formula, symmetry, theory, result
ScGaO3, C2/m, hybrid DFT (HSE06), net spin moment 0.00 Bohr magnetons per atom
Ni2Th7O12, P-3m1, DFT (r2SCAN), shear modulus G 75 GPa; Young's modulus 198 GPa
Al8CO4N4, P1, hybrid DFT (HSE06), calculated bandgap energy 4.67 eV
GaAl3Te6, P1, DFT (r2SCAN), enthalpy of formation -0.51 eV atom⁻¹